Calculated properties

wurtzite-type AlN with boron substituted on 25% of the cation sites, no applied stress, one SQS realization with cell contents Al₃₆B₁₂N₄₈; PBEsol; static relative permittivity εr normal to c at constant strain: 9.09; κ33 (static, fixed strain): 12.54
wurtzite-type GaN with gadolinium substituted on 16.7% of the cation sites, (0001) layer biaxially strained by +3%, one Ga₄₀Gd₈N₄₈ quasirandom cell, no configurational averaging; LDA (remark: not checked against measurements); static relative permittivity εr normal to c at constant strain: 11.98; κ33 (static, fixed strain): 14.14
wurtzite GaN with Sb on 4.17% of the cation sites, stress-free, one quasi-random Ga46Sb2N48 cell; HSE06 (remark: not checked against measurements); static relative permittivity εr normal to c at constant strain: 10.59; κ33 (static, fixed strain): 11.89
wurtzite-structure AlN containing 8.33 at.% magnesium and 8.33 at.% germanium relative to total cations, no applied stress, one SQS realization with cell contents Al₄₀Mg₄Ge₄N₄₈; r²SCAN; static relative permittivity εr normal to c at constant strain: 8.02; κ33 (static, fixed strain): 9.39
wurtzite-type ZnO with magnesium substituted on 50% of the cation sites, (0001) layer biaxially strained by +3%, one Zn₂₄Mg₂₄O₄₈ quasirandom cell, no configurational averaging; r²SCAN (remark: not checked against measurements); static relative permittivity εr normal to c at constant strain: 7.10; κ33 (static, fixed strain): 9.38
wurtzite AlN with Gd on 8.33% of the cation sites, stress-free, one quasi-random Al44Gd4N48 cell; r2SCAN+rVV10; static relative permittivity εr normal to c at constant strain: 8.57; κ33 (static, fixed strain): 10.30
wurtzite-type GaN with lutetium substituted on 33.3% of the cation sites, (0001) layer biaxially strained by 0%, one Ga₃₂Lu₁₆N₄₈ quasirandom cell, no configurational averaging; r²SCAN (remark: not checked against measurements); static relative permittivity εr normal to c at constant strain: 10.51; κ33 (static, fixed strain): 12.98
wurtzite GaN with Zr on 12.5% of the cation sites and compensating vacancies on 4.17% of the cation sites, stress-free, one quasi-random Ga40Zr6N48 cell; PBEsol (remark: not checked against measurements); static relative permittivity εr normal to c at constant strain: 11.05; κ33 (static, fixed strain): 15.73
wurtzite-type Al₀.₇₅Sc₀.₂₅N with lanthanum substituted on 2.08% of the cation sites, no applied stress, one SQS realization with cell contents Al₃₅Sc₁₂LaN₄₈; r²SCAN; static relative permittivity εr normal to c at constant strain: 9.54; κ33 (static, fixed strain): 12.58
wurtzite AlN with Gd on 16.7% of the cation sites, (0001) film at -1% biaxial strain, one quasi-random Al40Gd8N48 cell; r²SCAN (remark: not checked against measurements); static relative permittivity εr normal to c at constant strain: 9.31; κ33 (static, fixed strain): 11.22
wurtzite-type GaN with lanthanum substituted on 33.3% of the cation sites, (0001) layer biaxially strained by +2%, one Ga₃₂La₁₆N₄₈ quasirandom cell, no configurational averaging; PBEsol (remark: not checked against measurements); static relative permittivity εr normal to c at constant strain: 18.57; κ33 (static, fixed strain): 23.23
wurtzite-type Al₀.₆₇Sc₀.₃₃N with lanthanum substituted on 2.08% of the cation sites, no applied stress, one SQS realization with cell contents Al₃₁Sc₁₆LaN₄₈; r2SCAN+rVV10; static relative permittivity εr normal to c at constant strain: 9.91; κ33 (static, fixed strain): 13.59
w-GaN with Be at 12.5% of the metal sites and charge-balancing vacancies at 4.17% of the N sites, no applied stress, one SQS realization with cell contents Ga₄₂Be₆N₄₆; LDA (remark: not checked against measurements); static relative permittivity εr normal to c at constant strain: 9.51; κ33 (static, fixed strain): 10.40
wurtzite AlN in which Mg replaces 4.17% of the cations and O replaces 4.17% of the anions, no applied stress, one SQS realization with cell contents Al₄₆Mg₂N₄₆O₂; LDA; static relative permittivity εr normal to c at constant strain: 8.01; κ33 (static, fixed strain): 9.59
wurtzite GaN with Y on 33.3% of the cation sites, (0001) film at -2% biaxial strain, one quasi-random Ga32Y16N48 cell; r2SCAN+rVV10 (remark: not checked against measurements); static relative permittivity εr normal to c at constant strain: 11.47; κ33 (static, fixed strain): 13.65
wurtzite ZnO with Sn on 4.17% of the cation sites and compensating vacancies on 4.17% of the cation sites, stress-free, one quasi-random Zn44Sn2O48 cell; PBEsol (remark: not checked against measurements; the gap is narrow, which makes responses unsure); static relative permittivity εr normal to c at constant strain: 10.42; κ33 (static, fixed strain): 14.13